Computed values

Crystal; Space group; System; Functional; Result; experiment
Hf8N2O; C2/m; -; r²SCAN; "crystallographic density D_x 13.28 g/cm^3; decomposition energy ΔE_d (compound minus competing phases) 31 meV atom⁻¹; cohesive energy E_c 7.02 eV atom⁻¹; N(E_F) 0.43 per eV per atom"; -
N3Sc4Sn; P63/mmc; -; r²SCAN; "crystallographic density D_x 5.02 g/cm^3; cohesive energy E_c 6.02 eV atom⁻¹; N(E_F) 0.171 per eV per atom"; -
IrNi2; Cmcm; -; r²SCAN; "crystallographic density D_x 14.39 g/cm^3; decomposition energy ΔE_d (compound minus competing phases) 46 meV atom⁻¹; cohesive energy E_c 5.42 eV atom⁻¹; N(E_F) 1.27 per eV per atom"; -
layered α-lithium aluminate; -; -; r²SCAN; "crystallographic density D_x 3.42 g/cm^3; decomposition energy ΔE_d (compound minus competing phases) -82 meV atom⁻¹; cohesive energy E_c 5.68 eV atom⁻¹"; density = 3.4 g/cm³ (α, theoretical density)
Ti2SiAs3; P-4m2; -; r²SCAN; "crystallographic density D_x 5.98 g/cm^3; decomposition energy ΔE_d (compound minus competing phases) 77 meV atom⁻¹; cohesive energy E_c 4.45 eV atom⁻¹; N(E_F) 0.29 per eV per atom"; -
Pb4S5Sn; R-3m; -; r²SCAN+rVV10; "crystallographic density D_x 7.13 g/cm^3; cohesive energy E_c 3.75 eV atom⁻¹"; -
CaZn2F6; P-31m; -; r²SCAN; "crystallographic density D_x 4.05 g/cm^3; decomposition energy ΔE_d (compound minus competing phases) 17 meV atom⁻¹; cohesive energy E_c 4.25 eV atom⁻¹"; -
Ga2Sb2Y5; Cmce; -; r²SCAN; "crystallographic density D_x 5.69 g/cm^3; decomposition energy ΔE_d (compound minus competing phases) -24 meV atom⁻¹; cohesive energy E_c 4.50 eV atom⁻¹; N(E_F) 0.33 per eV per atom"; -
Ni6TiZn5; Cmmm; -; r²SCAN; "crystallographic density D_x 8.50 g/cm^3; decomposition energy ΔE_d (compound minus competing phases) 16 meV atom⁻¹; cohesive energy E_c 3.62 eV atom⁻¹; N(E_F) 0.37 per eV per atom"; -
Ag16Ge7O20(CO4); P1; -; HSE; "crystallographic density D_x 6.37 g/cm^3; decomposition energy ΔE_d (compound minus competing phases) 41 meV atom⁻¹"; -
Ag2GeSe2Te2Zn; P1; -; r²SCAN+rVV10; "crystallographic density D_x 5.87 g/cm^3; decomposition energy ΔE_d (compound minus competing phases) 31 meV atom⁻¹; cohesive energy E_c 3.07 eV atom⁻¹"; -
AgMo3Nb8O32; P1; -; r²SCAN; "crystallographic density D_x 4.40 g/cm^3; decomposition energy ΔE_d (compound minus competing phases) 100 meV atom⁻¹; cohesive energy E_c 6.01 eV atom⁻¹"; -
Sb10Se3; R-3m; -; r²SCAN+D4; "crystallographic density D_x 6.27 g/cm^3; decomposition energy ΔE_d (compound minus competing phases) 21 meV atom⁻¹; N(E_F) 0.07 per eV per atom"; -
NiAs-type VP; P63/mmc; no spin; r²SCAN+rVV10; "crystallographic density D_x 5.16 g/cm^3; cohesive energy E_c 5.15 eV atom⁻¹; N(E_F) 0.595 per eV per atom"; VP (hexagonal, P63/mmc): density = 4.7 g/cm³
AsCdP; P43212; -; r²SCAN; "crystallographic density D_x 4.74 g/cm^3; decomposition energy ΔE_d (compound minus competing phases) 26 meV atom⁻¹; cohesive energy E_c 2.59 eV atom⁻¹"; -
gamma-gallium selenide; -; -; vdW-DF3-opt2; "crystallographic density D_x 4.99 g/cm^3; decomposition energy ΔE_d (compound minus competing phases) -67 meV atom⁻¹"; GaSe (hexagonal): density = 5.03 g/cm³ (300 K)
CaCoGe2O6; C2/c; -; r²SCAN+U; "crystallographic density D_x 4.72 g/cm^3; decomposition energy ΔE_d (compound minus competing phases) -1 meV atom⁻¹"; -
HgMg2Se4Zn; I-42m; -; r²SCAN+rVV10; "crystallographic density D_x 5.09 g/cm^3; decomposition energy ΔE_d (compound minus competing phases) 29 meV atom⁻¹; cohesive energy E_c 3.09 eV atom⁻¹"; -
BeHf6N4; R-3m; -; r²SCAN; "crystallographic density D_x 12.70 g/cm^3; decomposition energy ΔE_d (compound minus competing phases) 113 meV atom⁻¹; cohesive energy E_c 6.93 eV atom⁻¹; N(E_F) 0.36 per eV per atom"; -
211 MAX phase chromium aluminum carbide; -; non-spin-polarized; r²SCAN; "crystallographic density D_x 5.45 g/cm^3; cohesive energy E_c 4.61 eV atom⁻¹; N(E_F) 0.673 per eV per atom"; Cr2AlC (P63/mmc): density = 5.21 g/cm³ (ceramic)
LaAgPb; P63mc; -; r²SCAN; "crystallographic density D_x 9.10 g/cm^3; decomposition energy ΔE_d (compound minus competing phases) -61 meV atom⁻¹; cohesive energy E_c 3.82 eV atom⁻¹; N(E_F) 0.07 per eV per atom"; -
BiCuTe2; Pnma; -; r²SCAN+D4; "crystallographic density D_x 7.34 g/cm^3; decomposition energy ΔE_d (compound minus competing phases) 47 meV atom⁻¹"; -
LiAg2PS4; I-42m; -; r²SCAN; "crystallographic density D_x 3.72 g/cm^3; decomposition energy ΔE_d (compound minus competing phases) 22 meV atom⁻¹; cohesive energy E_c 3.33 eV atom⁻¹"; -
AgHg2InS4; I-42m; -; r²SCAN+rVV10; "crystallographic density D_x 6.27 g/cm^3; decomposition energy ΔE_d (compound minus competing phases) 23 meV atom⁻¹; cohesive energy E_c 2.83 eV atom⁻¹"; -
Ga19Rh6; C2/m; -; r²SCAN; "crystallographic density D_x 8.07 g/cm^3; decomposition energy ΔE_d (compound minus competing phases) 46 meV atom⁻¹; cohesive energy E_c 3.85 eV atom⁻¹; N(E_F) 0.18 per eV per atom"; -
Al2CuTb; Cmcm; -; r²SCAN; "crystallographic density D_x 6.34 g/cm^3; decomposition energy ΔE_d (compound minus competing phases) 37 meV atom⁻¹; N(E_F) 0.32 per eV per atom"; -
rock-salt hafnium carbide; -; -; r²SCAN; "crystallographic density D_x 12.66 g/cm^3; decomposition energy ΔE_d (compound minus competing phases) -80 meV atom⁻¹; cohesive energy E_c 8.12 eV atom⁻¹; N(E_F) 0.11 per eV per atom"; density = 12.3 g/cm³ (fcc), cohesive energy = 380 kcal/mol
Au2Ba5O8; I4/mmm; -; r²SCAN; "crystallographic density D_x 7.62 g/cm^3; decomposition energy ΔE_d (compound minus competing phases) -21 meV atom⁻¹; cohesive energy E_c 4.75 eV atom⁻¹"; -
BSi2V5; I4/mcm; -; r²SCAN; "crystallographic density D_x 5.61 g/cm^3; decomposition energy ΔE_d (compound minus competing phases) 61 meV atom⁻¹; cohesive energy E_c 5.49 eV atom⁻¹; N(E_F) 0.60 per eV per atom"; -
C7S8SbY16; P-1; -; HSE; "crystallographic density D_x 4.97 g/cm^3; decomposition energy ΔE_d (compound minus competing phases) 55 meV atom⁻¹"; -
AgBiOTe; P4/nmm; -; r²SCAN+rVV10; "crystallographic density D_x 9.17 g/cm^3; decomposition energy ΔE_d (compound minus competing phases) 9 meV atom⁻¹; cohesive energy E_c 3.42 eV atom⁻¹"; -
Rh7Ru3; C2/m; -; r²SCAN; "crystallographic density D_x 12.45 g/cm^3; decomposition energy ΔE_d (compound minus competing phases) 34 meV atom⁻¹; cohesive energy E_c 5.67 eV atom⁻¹; N(E_F) 1.07 per eV per atom"; -